Simulation summary

La$_3$PTe$_2$ in I4/mmm, (110)-oriented surface, 6.3 Å film
functional: r2SCAN meta-GGA
remark: doubtful: it includes the strain energy of another functional's geometry
E$_{surf}$: 0.48 J m⁻²

AlAg in P-3m1, (10-10)-oriented surface, 7.7 Å film
functional: PET-OMat-S (machine-learned potential)
E$_{surf}$: 0.68 J m⁻²

SnHfO$_4$ in P2$_1$/m, (010)-oriented surface, 5.2 Å film
functional: DFT (PBEsol)
E$_{surf}$: 1.69 J m⁻²

ordered AlP$_{0.5}$Sb$_{0.5}$ in R3m, (11-20)-oriented surface, 8.3 Å film
functional: PBE+D3
remark: doubtful: it includes the strain energy of another functional's geometry
E$_{surf}$: 0.71 J m⁻²